{"formula": "ordered Sc0.125Al0.875N", "sg": "Cm, No. 8", "case": "La-for-Sc substitution (La_Sc), atomically ordered alloy", "xc": "HSE06 hybrid DFT", "remark": "less sure for a partly filled d or f shell; the host's gap may be too narrow", "(+1/0) CTL above the VBM [eV]": 0.96, "donor ionization energy (+1/0) [eV]": 4.42}
{"formula": "GaP (gallium monophosphide)", "case": "Mn-for-Ga substitution (Mn_Ga), charge-state-specific ground-state geometry", "xc": "HSE06 hybrid DFT", "remark": "not checked against measurements", "CTL (0/-1) referenced to the valence band edge, cell volume changed hydrostatically by -1.5% [eV]": 0.243, "CTL (0/-1) referenced to the valence band edge, cell volume changed hydrostatically by +1.5% [eV]": 0.220, "E_v-referenced 0/-1 charge-state transition energy at -2% biaxial strain in the (001) plane, most favourable orientation [eV]": 0.245, "E_v-referenced 0/-1 charge-state transition energy at +2% biaxial strain in the (001) plane, most favourable orientation [eV]": 0.199, "ε(0/-1) − E_VBM for the lowest-energy orientation under [110] uniaxial stress at +1% strain [eV]": 0.224}
{"formula": "isolated Ir adatom on Ru(0001) under 1.5% biaxial tensile strain", "xc": "DFT (PBEsol)", "remark": "the same calculation in r2SCAN+rVV10 missed its lab check on metal adatoms", "ΔE_ads from the free atom (negative = exothermic) [eV]": -7.054}
{"formula": "gas-phase ligand exchange between Al(CH3)2Cl and AlI3 to form Al(CH3)ClI and Al(CH3)I2", "xc": "ωB97X-D3(BJ)", "S(products) − S(reactants) at 298 K and 1 bar [J/(mol K)]": 30.7, "change in zero-point energy on reaction [kJ mol⁻¹]": 0.8}
{"formula": "(La, F) co-doped rutile TiO2 with 2 La replacing Ti and 2 F replacing O in 8 formula units", "case": "energetically preferred among sampled configurations, mechanically free, P1 structure", "xc": "r²SCAN+rVV10", "remark": "not checked against measurements; the rutile cell is partly reconstructed", "oxygen character of the valence-band-edge states": 0.94, "Ti weight at the conduction band minimum (CBM)": 0.91, "O weight at the conduction band minimum (CBM)": 0.07}
{"formula": "loss of one F atom from adsorbed Al(CH3)F2 to the surface, forming Al(CH3)F* and F*, on Al-terminated Al3Ta(110)", "xc": "RPBE//rev-vdW-DF2", "remark": "the top lies below the separated reactants or products", "transition-state energy relative to the adsorbed reactant [eV]": 0.63, "E_a,app (from the gas-phase reactant) [eV]": -0.79}
{"formula": "bare Cu(111)", "case": "inhibitor layer of butylamine (bound by BuNH2 → C4H10N* + ½ H2), 1.48 nm² cell", "xc": "r²SCAN+rVV10", "remark": "this method missed its lab check on layers' densities and losses; the full layer is unfavourable at 200 °C and 100 Pa", "coverage-dependent reaction energy per added molecule (5.4 to 6.1 molecules per nm²) [eV]": -0.01, "coverage-dependent reaction energy per added molecule (6.1 to 6.7 molecules per nm²) [eV]": 2.13}
{"formula": "quartz (silicon(IV) oxide)", "sg": "P3221, No. 154", "case": "Se-for-O substitution (Se_O), charge -1, spin 1/2, about C1 symmetry, nucleus: O with 2 Si at 1.60 to 1.61 Å, 3.47 Å from the atom with the most spin", "xc": "HSE06 hybrid DFT", "remark": "this charge is never the stable one", "isotropic part of the ¹⁷O hyperfine tensor [MHz]": -11.2, "anisotropic ¹⁷O hyperfine coupling constant b (A∥ = a + 2b) [MHz]": -0.86, "oxygen-17 quadrupole coupling constant (QCC) [MHz]": -5.39, "η": 0.20, "Voronoi atomic spin population ρ [electrons]": 0.022, "s-orbital spin population in the atom's PAW sphere [electrons]": 0.001}
{"formula": "Si(110)/SiO2/HfO2 stack", "case": "O atom (bonded to 2 Si at 1.63 Å with an angle of 135°; 1.6 Å into the amorphous SiO2 from the Si/SiO2 interface at the channel's upper face) in a stack", "xc": "HSE06 ΔSCF", "remark": "atoms' shifts narrowly missed their lab check; one small model of the interface", "O 1s core-level shift relative to the mean binding energy inside the amorphous SiO2 on the channel's top face [eV]": -0.58}
{"formula": "reaction N2* → 2 N* on Ni-terminated δ-Ni2Si(100) (axes b < a < c)", "xc": "RPBE//rev-vdW-DF2", "remark": "not checked against measurements", "ΔE of reaction with adsorbates at infinite separation [eV]": 1.67}
{"formula": "α-aluminium oxide", "case": "Er-for-Al substitution (Er_Al)", "xc": "HSE06 hybrid DFT", "FWHM at room temperature of the luminescence from electron capture by a centre of charge +1 [eV]": 0.88}
{"formula": "surface-bound Nb(CH2)(CH3) on silicon-terminated NbSi2(10-12)", "xc": "rev-vdW-DF2", "nearest-neighbour Nb_ads–Si_surf distance [Å]": 2.52, "shortest adsorbate-surface Nb-Nb bond length [Å]": 3.14, "nearest-neighbour C_ads–Si_surf distance [Å]": 1.89, "nearest-neighbour C_ads–Nb_surf distance [Å]": 2.42, "d_max(Nb-C) within the adsorbate [Å]": 2.36, "niobium–hydrogen bond length in the adsorbate [Å]": 2.23}
{"formula": "hydrogen–nickel neutral-atom pair in isolation", "case": "most stable electronic state found", "xc": "scalar-relativistic r²SCAN", "E(HOMO) at a distance of 0.6 Å [eV]": -5.86, "E(HOMO) at a distance of 0.7 Å [eV]": -5.78, "E(HOMO) at a distance of 0.8 Å [eV]": -5.65, "E(HOMO) at a distance of 0.9 Å [eV]": -5.49, "E(HOMO) at a distance of 1 Å [eV]": -5.33, "E(HOMO) at a distance of 1.1 Å [eV]": -5.18}
{"formula": "Sc-substituted polar orthorhombic Hf0.5Zr0.5O2 with Sc on 6.25% of cation sites and 1.56% of the O sites vacant to compensate it", "case": "no applied stress, random alloy modelled by one Hf15Zr15Sc2O63 SQS, single-domain, axis convention: 1 the longest axis, 3 parallel to P on the fluorite-referenced branch", "xc": "r2SCAN meta-GGA", "remark": "not checked against measurements", "second-order elastic constant C11 [GPa]": 360, "second-order elastic constant C22 [GPa]": 392, "second-order elastic constant C33 [GPa]": 393, "second-order elastic constant C23 [GPa]": 129, "second-order elastic constant C13 [GPa]": 108, "second-order elastic constant C12 [GPa]": 140}
{"formula": "gas-phase reaction SiH3(NEt2) → SiH2(NEt2) + H", "xc": "CCSD(T)//PBE0-D3(BJ)", "bond dissociation enthalpy (BDE) at 298 K [kJ mol⁻¹]": 372.1}
{"formula": "amorphous HfO2 with 6.7 OH/nm²", "case": "BCl3 adsorbed, supercell area of 1.19 nm²", "xc": "r²SCAN+rVV10", "remark": "includes a surface proton's move; one patch of a glass that a learned potential made", "Δμ per cell on adsorption (positive for positive end outward) [e Å]": -0.44, "ΔE_ZPE of adsorption [eV]": 0.03, "entropy change on adsorption (harmonic approximation, 250 °C, 1 bar) [J/(mol K)]": -177}
{"formula": "IrAl", "sg": "Pm-3m, No. 221", "case": "N at a vacancy trap on the Al sublattice, N coordination: 3 Al + 2 Ir, incl. E_f(V_Al) vs. elemental Al, N source: NH3, H2 released", "xc": "RPBE on rescaled r²SCAN geometries", "remark": "not checked against measurements; the real crystal is probably full of vacancies, unlike this ideal one", "solution energy E_sol excluding zero-point energy [eV]": 5.33, "solution energy including r2SCAN zero-point energy [eV]": 4.94}
{"formula": "Si(111) surface with each outermost Si atom capped by one H atom", "case": "surface Si atom (bonded to 3 Si, and to O of the adsorbate; 0.7 Å below the adsorbate-free surface's top heavy atom; one of 2 alike) beside reacted RuO4 (split into Ru (on Si), 2 × OH (with H from the slab, on Si) and 2 × O (on Si)), at a coverage of 0.87/nm²", "xc": "r²SCAN ΔSCF on r²SCAN+rVV10 geometries", "remark": "its lab check passed, but had no case like this; other products may be lower", "Si 2p3/2 binding energy (referenced to the vacuum level of the adsorbate-free surface, calibrated to one measured line) [eV]": 104.83, "Si 2p3/2 binding energy shift relative to the substrate peak [eV]": 0.83, "Si 2p3/2 CLS in the initial-state approximation, relative to the substrate peak [eV]": 0.59, "final-state (screening) contribution to the Si 2p3/2 binding energy shift from the substrate line [eV]": 0.24}
{"formula": "gaseous Ge(guan)2", "case": "guan: N,N'-diisopropyl-2-dimethylamidoguanidinato", "xc": "PBE0-D3(BJ)", "shortest Ge-N bond length (center to ligand) [Å]": 1.979, "longest germanium-nitrogen distance from centre to ligand [Å]": 2.405, "IAO net atomic charge on the central germanium atom [e]": 0.53, "atoms-in-molecules (AIM) charge of the central Ge atom [e]": 1.17}
{"formula": "Ir(111) slab with a p(2×2) array of O adatoms in threefold fcc positions (¼ monolayer)", "case": "surface Ir atom (bonded to O and 9 Ir, and to N of the adsorbate; 1.0 Å below the adsorbate-free surface's top heavy atom) beside intact adsorbed NH2, at a coverage of 0.98/nm²", "xc": "r²SCAN+rVV10", "d(Ir–O) [Å]": 2.05, "shortest Ir–Ir bond [Å]": 2.63, "maximum Ir–Ir bond length [Å]": 2.93, "Ir–N bond length to the adsorbate [Å]": 2.11}
{"formula": "H atom loss from gaseous InH2(NH3) to form InH(NH3)", "xc": "ωB97M-V//ωB97X-D3(BJ)", "remark": "not checked against measurements", "bond dissociation energy (BDE) at 0 K [eV]": 1.67}
{"formula": "Hf2Al", "sg": "I4/mcm", "case": "r2SCAN structure", "xc": "r2SCAN meta-GGA", "mean Fermi velocity v_F [×10⁵ m/s]": 3.80}
{"formula": "Ge (germanium)", "sg": "Fd-3m, No. 227", "case": "fully relaxed (110)[001] shear deformation", "xc": "DFT (PBEsol)", "remark": "not checked against measurements", "engineering shear strain γ at the ideal shear strength [%]": 24.5}
{"formula": "amorphous oxide with a metal composition of In:Ga:Zn = 4:2:3", "case": "O atom (bonded to 4 In; to 3 In without the defect; 2.69 Å from the defect) at an O vacancy holding one H (charge -1; as H on metal; the missing O was bonded to 3 In; nearest metals In at 1.7 Å, In at 2.1 Å, In at 2.3 Å, Ga at 3.0 Å and Zn at 3.1 Å)", "xc": "HSE06 on r²SCAN geometries", "remark": "such values missed their lab check; a learned potential made the glass; it may ionize in a larger cell; metals trap two of the electrons, and in HSE06 such forms are almost never as stable as charge +1", "¹⁷O QCC (C_Q) [MHz]": -2.09}
{"formula": "transition state of the gas-phase abstraction Ni(tmeda)Cl2 + CH3 → Ni(CH3N(CH2)CH2CH2N(CH3)CH3)Cl2 + CH4", "case": "doublet path; tmeda: tetramethylethylenediamine", "xc": "ωB97X-D3(BJ)", "remark": "spin-contaminated", "r_C–H (breaking bond) [Å]": 1.35, "Mayer bond order (MBO) of the C–H bond being broken": 0.44, "incipient C–H bond distance [Å]": 1.51, "BO_Mayer(C–H) of the forming bond": 0.31}
{"formula": "amorphous oxide with a metal composition of In:Ga:Zn = 1:1:2", "case": "O atom (bonded to 1 In and 3 Zn at 1.94 to 2.06 Å), pristine, quenched model 3", "xc": "HSE06 on r²SCAN geometries", "remark": "such values missed their lab check; a learned potential made the glass; the sign means little, as η is near 1", "¹⁷O QCC (C_Q) [MHz]": 2.65}
{"formula": "gaseous RuF3", "case": "name: ruthenium trifluoride", "xc": "ωB97X-D3(BJ)", "Ru Hirshfeld charge [e]": 0.84, "Hirshfeld charge per F atom [e]": -0.28, "Hirshfeld spin on Ru": 2.53, "lowest Hirshfeld spin population on a single F atom": 0.08, "highest fluorine atomic spin population (Hirshfeld)": 0.19}
{"formula": "Ca-substituted perovskite SrTiO3 (2 Ca on Sr sites per 8 formula units)", "case": "stress-free Pmm2 phase, one quasi-random configuration, a ≤ b ≤ c in the pseudocubic frame", "xc": "PBEsol on r²SCAN+rVV10 geometries", "remark": "not checked against measurements", "average BEC of Ca along a [e]": 2.52, "mean calcium dynamical effective charge along the b axis [e]": 2.51, "⟨Z*_cc⟩ of Ca [e]": 2.57, "average BEC of Sr along a [e]": 2.52, "mean strontium dynamical effective charge along the b axis [e]": 2.53, "⟨Z*_cc⟩ of Sr [e]": 2.59}
{"formula": "intermediate in the aqueous cleavage of the Si-O bond of Si(OSiH3)(CH3)2-OSiH3 (a cluster model of a low-k organosilicate) by acid hydrolysis with H3O⁺", "case": "3 further explicit waters, etchant at 1 mol/L, associative path; at this point: adduct", "xc": "ωB97M-V/SMD//B3LYP-D4", "WBI of the Si–O bond to the leaving group": 0.26, "IAO net charge q(Si) of the central atom [e]": 1.66, "IAO partial charge of the leaving oxygen atom [e]": -0.85}
{"formula": "intermediate in the aqueous cleavage of the Ge-H bond of Ge(GeH3)2(OH)-H (a cluster model of germanium) by F⁻", "case": "3 further explicit waters, etchant at 1 mol/L, direct path with no adduct; at this point: with the bond broken and a new group on the center", "xc": "ωB97M-V/SMD//B3LYP-D4", "IAO net charge q(Ge) of the central atom [e]": 0.94, "IAO partial charge of the leaving hydrogen atom [e]": -0.54, "Wiberg bond order of the new Ge–F bond": 0.55}
{"formula": "gas-phase reaction P(OtBu)3 → P(OtBu)2 + OtBu", "xc": "PBE0-D3(BJ)", "P-O bond length to the leaving ligand in the reactant [Å]": 1.640, "cumulative Wiberg-Mayer bond order of the leaving ligand to the remaining fragment": 0.80, "compliance-based force constant of the bond that breaks [N/m]": 379, "sum of Bader atomic charges over the leaving ligand in the reactant [e]": -0.77, "vertical bond dissociation energy, electronic energy only [kJ mol⁻¹]": 383}
{"formula": "ZnO(10-10)-supported Au_2 (clean surface, wurtzite phase)", "case": "not reacted with the substrate", "xc": "r²SCAN+rVV10", "remark": "this method missed its lab check", "energy of the heaped or upright form less the flat-lying form [eV]": 0.91}